Crystal & Symmetry & Case & Theory & Remark & Result \\
\hline
CaCu5-type lanthanum pentanickel & - & - & r²SCAN+rVV10 & - & magnetic moment per atom 0.28 Bohr magnetons per atom \\
Ni3Co3Mg2C2 & P4mm & - & DFT-LDA & - & V/N 10.3 Å³ per atom \\
Mo2SSe3 & P-6m2 & (0001) in-plane biaxial strain of -1.5% & MACE-MPA-0+D3(BJ) (machine-learned potential) & - & V/N 19.1 Å³ per atom \\
SnCuNiCo & P2_1/m & +1.5% uniaxial deformation along [001] & DFT (PBE) & - & N(E) within ~0.2 eV of EF 0.980 states/eV per atom; DOS spin polarization near EF -49.90 %; largest atomic spin magnetic moment 1.208 Bohr magnetons; strain-induced change in total energy 1.160 meV/atom; longitudinal stress in uniaxial tension (+) or compression (−) 1.875 GPa \\
Mo3WS5Se3 & Pm & [010] axis strained by +3%, remaining dimensions unchanged & PBE+D3(BJ) & - & static relative permittivity 13.3 \\
Pb2ZrTiO6 & Pmm2 & -1% biaxial strain in the (001) plane & MACE-MPA-0 (machine-learned potential) & doubtful: it relaxed to a cell whose proportions differ from the given one's by over 8% & softest optical mode frequency at q = 0 (negative if unstable) 38.45 cm⁻¹ \\
Li2SrSi2 & I4/mmm & - & DFT (PBE) & - & bulk modulus B 37 GPa \\
ZnCaO2 & C2/m & - & PBE+D3(BJ) & doubtful: it includes the strain energy of another functional's geometry & E_f -2.20 eV per atom \\